Calculated properties

antiperovskite Mg3SbN by DFT (r2SCAN) => ΔH_f -0.76 eV atom⁻¹
PbCuTe2O7 in #57 by r2SCAN+U => ΔH_f -1.19 eV atom⁻¹
NaCa2AcO4 in I4/mmm by DFT (r2SCAN) => ΔH_f -2.94 eV atom⁻¹
Cs2Sn(NH2)6 in #147 by r2SCAN+rVV10 => ΔH_f -0.40 eV atom⁻¹
In2CrTeO8 in #65 by DFT (r2SCAN) => ΔH_f -1.64 eV atom⁻¹
InPuSnCl6 in P42nm by r2SCAN+U => ΔH_f -1.63 eV atom⁻¹
MnFeBr4 in #12 by r2SCAN+U+rVV10 => ΔH_f -1.05 eV atom⁻¹
Ge(SH)2S in Imm2 by r2SCAN+rVV10 => ΔH_f -0.26 eV atom⁻¹
Ba3InGaSn2 in #44 by DFT (r2SCAN) => ΔH_f -0.74 eV atom⁻¹
C10H18O2 in #4 by r2SCAN+rVV10 => ΔH_f -0.28 eV atom⁻¹
BaAg2In5 in Immm by DFT (r2SCAN) => ΔH_f -0.31 eV atom⁻¹
Tl2ZnNiF6 in #123 by r2SCAN+U => ΔH_f -2.27 eV atom⁻¹
La3Ag2N in #65 by DFT (r2SCAN) => ΔH_f -0.67 eV atom⁻¹
Te in #12 by r2SCAN+rVV10 => ΔH_f 0.06 eV atom⁻¹ [measured: Te (amorphous): formation enthalpy 2.7 kcal/mol (298 K, amorphous precipitate)]
Y2Pt3GaSn4 in #115 by DFT (r2SCAN) => ΔH_f -0.73 eV atom⁻¹
Na4PrPu3S8 in #166 by DFT (r2SCAN) => ΔH_f -1.97 eV atom⁻¹
Ba2AlSe4 in #11 by r2SCAN+rVV10 => ΔH_f -1.77 eV atom⁻¹
CsK(H6TeO6)(SO4) in #14 by DFT (r2SCAN) => ΔH_f -1.40 eV atom⁻¹
ScMg5Cu6 in Cmmm by DFT (r2SCAN) => ΔH_f -0.09 eV atom⁻¹
Ba3LuB9O18 in #176 by DFT (r2SCAN) => ΔH_f -2.93 eV atom⁻¹
C17H16BrClN2Pt in #2 by r2SCAN+rVV10 => ΔH_f -0.03 eV atom⁻¹
Rb3PbCe2S6 in #12 by r2SCAN+rVV10 => ΔH_f -1.76 eV atom⁻¹
SrTeO4 in #13 by DFT (r2SCAN) => ΔH_f -1.89 eV atom⁻¹
CaMg14TiO16 in #123 by r2SCAN+U => ΔH_f -2.98 eV atom⁻¹